Within r²SCAN, the TaSc₈(001) surface (space group I4/mmm) (4.5 Å slab) is found to have an average distance from each atom to its closest neighbor of 2.916 Å, a separation of the film's two opposite outermost atomic planes of 2.283 Å and a minimum nearest-neighbour distance of 2.832 Å. Within HSE06, the (010) surface of ZnWO₄ (zinc tungstate) (space group P2₁/c) (11.7 Å slab) is found to have an average distance from each atom to its closest neighbor of 1.837 Å, a separation of the film's two opposite outermost atomic planes of 12.01 Å and a minimum nearest-neighbour distance of 1.755 Å. The (001) surface of K2OsBr6 (space group C2/m) (17.8 Å film) was studied in HSE06, where its average distance from each atom to its closest neighbor equals 2.689 Å, its separation of the film's two opposite outermost atomic planes equals 15.73 Å and its minimum nearest-neighbour distance equals 2.443 Å. Within r²SCAN, the Rh₆Sc₂B(111) surface (space group Fm3̄m) (4.6 Å slab) is found to have an average distance from each atom to its closest neighbor of 2.198 Å, a separation of the film's two opposite outermost atomic planes of 2.302 Å and a minimum nearest-neighbour distance of 2.049 Å. Within r²SCAN, the (010) surface of CsClF2 (space group C2/m) (12.1 Å film) is found to have an average distance from each atom to its closest neighbor of 2.137 Å, a separation of the film's two opposite outermost atomic planes of 9.588 Å and a minimum nearest-neighbour distance of 1.866 Å. the hexagonal titanium diboride(101̄1) surface (6.1 Å slab) was studied in r²SCAN, where its average distance from each atom to its closest neighbor equals 1.905 Å, its separation of the film's two opposite outermost atomic planes equals 4.543 Å and its minimum nearest-neighbour distance equals 1.701 Å. A (010)-oriented film of Hf₄O (thickness ~14 Å, Ti replacing the outermost Hf atoms) was studied in PBEsol, where its average distance from each atom to its closest neighbor equals 2.189 Å, its vertical distance between the top and bottom atoms equals 12.23 Å and its separation between a replacement atom and the closest atom in the rest of the thin film equals 2.027 Å. the Al₅NiPt₂Ru₂(110) surface (space group P4/mmm) (8.6 Å slab) was studied in r²SCAN, where its average distance from each atom to its closest neighbor equals 2.507 Å, its separation of the film's two opposite outermost atomic planes equals 6.560 Å and its minimum nearest-neighbour distance equals 2.411 Å. Within HSE06, the CrInCs₂I₆(110) surface (space group Fm3̄m) (12.5 Å slab) (remark: not the ground state) is found to have an average distance from each atom to its closest neighbor of 3.056 Å, a separation of the film's two opposite outermost atomic planes of 12.27 Å and a minimum nearest-neighbour distance of 2.695 Å. the SnPd₈Sb₂(110) surface (space group C2/m) (7.8 Å slab) was studied in r²SCAN, where its average distance from each atom to its closest neighbor equals 2.614 Å, its separation of the film's two opposite outermost atomic planes equals 7.488 Å and its minimum nearest-neighbour distance equals 2.580 Å. Within r²SCAN, the Ga₂Co(001) surface (space group Cmcm) (17.2 Å slab) is found to have an average distance from each atom to its closest neighbor of 2.403 Å, a separation of the film's two opposite outermost atomic planes of 15.39 Å and a minimum nearest-neighbour distance of 2.302 Å. Within r²SCAN, the (110) surface of Pt (space group Fm-3m) (9.7 Å film) is found to have an average distance from each atom to its closest neighbor of 2.678 Å, a separation of the film's two opposite outermost atomic planes of 8.037 Å and a minimum nearest-neighbour distance of 2.663 Å. the InLa₄Te₃(100) surface (space group I4/mmm) (9.6 Å slab) was studied in r²SCAN, where its average distance from each atom to its closest neighbor equals 3.185 Å, its separation of the film's two opposite outermost atomic planes equals 6.846 Å and its minimum nearest-neighbour distance equals 3.095 Å. Within HSE06, the (110) surface of Sr₂V₂O₇ (strontium pyrovanadate) (space group C2/m) (5.9 Å slab) is found to have an average distance from each atom to its closest neighbor of 1.814 Å, a separation of the film's two opposite outermost atomic planes of 4.449 Å and a minimum nearest-neighbour distance of 1.659 Å. A (100)-oriented film of AlZn₂CaSi (~12 Å slab cut parallel to {100} of the tetragonal parent structure, with Li occupying the outermost Ca sites) was studied in PBEsol, where its average distance from each atom to its closest neighbor equals 2.558 Å, its vertical distance between the top and bottom atoms equals 10.38 Å and its separation between a replacement atom and the closest atom in the rest of the thin film equals 2.756 Å. the LiSeAsS(010) surface (space group Cm) (5.3 Å slab) was studied in PBEsol, where its average distance from each atom to its closest neighbor equals 2.336 Å, its separation of the film's two opposite outermost atomic planes equals 2.778 Å and its minimum nearest-neighbour distance equals 2.196 Å. Within HSE06, the (100) surface of BaPdO3 (space group C2/m) (9.7 Å film) is found to have an average distance from each atom to its closest neighbor of 2.128 Å, a separation of the film's two opposite outermost atomic planes of 7.949 Å and a minimum nearest-neighbour distance of 1.979 Å. Within HSE06, the trirutile zinc tantalate(100) surface (9.5 Å slab) is found to have an average distance from each atom to its closest neighbor of 1.904 Å, a separation of the film's two opposite outermost atomic planes of 9.266 Å and a minimum nearest-neighbour distance of 1.843 Å. the Zn₂AgSc(110) surface (space group Fm3̄m) (13.5 Å slab) was studied in r²SCAN, where its average distance from each atom to its closest neighbor equals 2.728 Å, its separation of the film's two opposite outermost atomic planes equals 11.59 Å and its minimum nearest-neighbour distance equals 2.674 Å. Within HSE06, the (100) surface of Cs2PdHgCl6 (space group I4/mmm) (7.4 Å film) is found to have an average distance from each atom to its closest neighbor of 2.531 Å, a separation of the film's two opposite outermost atomic planes of 5.856 Å and a minimum nearest-neighbour distance of 2.278 Å. Within r²SCAN, the hexagonal vanadium disilicide(112̄0) surface (7.6 Å slab) is found to have an average distance from each atom to its closest neighbor of 2.448 Å, a separation of the film's two opposite outermost atomic planes of 6.757 Å and a minimum nearest-neighbour distance of 2.396 Å. Within HSE06, the (001) surface of InTaO4 (space group C2/m) (13.2 Å film) is found to have an average distance from each atom to its closest neighbor of 1.930 Å, a separation of the film's two opposite outermost atomic planes of 13.36 Å and a minimum nearest-neighbour distance of 1.706 Å. Within PBEsol, a (100)-oriented film of HfGe₂BiO₈ (thickness ~10 Å, Se replacing the outermost O atoms) is found to have an average distance from each atom to its closest neighbor of 1.883 Å, a vertical distance between the top and bottom atoms of 11.23 Å and a separation between a replacement atom and the closest atom in the rest of the thin film of 2.325 Å. the Al₂Y₆O(111) surface (space group Fm3̄m) (10.9 Å slab) was studied in r²SCAN, where its average distance from each atom to its closest neighbor equals 2.584 Å, its separation of the film's two opposite outermost atomic planes equals 8.452 Å and its minimum nearest-neighbour distance equals 2.360 Å. Within HSE06, the ordered CdS₀.₄Se₀.₆(100) surface (space group I4̄m2) (8.5 Å slab) is found to have an average distance from each atom to its closest neighbor of 2.548 Å, a separation of the film's two opposite outermost atomic planes of 7.102 Å and a minimum nearest-neighbour distance of 2.479 Å. Within PBEsol, the (11-20) surface of CsSrBiBr6 (space group P312) (15.3 Å film) is found to have an average distance from each atom to its closest neighbor of 2.901 Å, a separation of the film's two opposite outermost atomic planes of 14.14 Å and a minimum nearest-neighbour distance of 2.610 Å. the CoRu₃V₄(110) surface (space group P4/mmm) (4.2 Å slab) was studied in r²SCAN (remark: doubtful), where its average distance from each atom to its closest neighbor equals 2.421 Å, its separation of the film's two opposite outermost atomic planes equals 2.124 Å and its minimum nearest-neighbour distance equals 2.369 Å. Within r²SCAN, the (101) surface of Hf5RhSb2 (space group I4/mcm) (4.9 Å film) is found to have an average distance from each atom to its closest neighbor of 2.745 Å, a separation of the film's two opposite outermost atomic planes of 3.564 Å and a minimum nearest-neighbour distance of 2.561 Å. Within r²SCAN, the (110) surface of Rh5Pt (space group P4/mmm) (5.7 Å film) is found to have an average distance from each atom to its closest neighbor of 2.638 Å, a separation of the film's two opposite outermost atomic planes of 3.768 Å and a minimum nearest-neighbour distance of 2.618 Å. The (110) surface of Ba2AuP (space group Fm-3m) (8.3 Å film) was studied in HSE06, where its average distance from each atom to its closest neighbor equals 3.334 Å, its separation of the film's two opposite outermost atomic planes equals 5.844 Å and its minimum nearest-neighbour distance equals 3.279 Å. Within r²SCAN, the (10-10) surface of RhZn2Al6 (space group P-62m) (12.3 Å film) is found to have an average distance from each atom to its closest neighbor of 2.587 Å, a separation of the film's two opposite outermost atomic planes of 10.71 Å and a minimum nearest-neighbour distance of 2.534 Å. Within r²SCAN, the (100) surface of HgTlCl (space group P4/nmm) (4.4 Å film) (remark: doubtful) is found to have an average distance from each atom to its closest neighbor of 3.050 Å.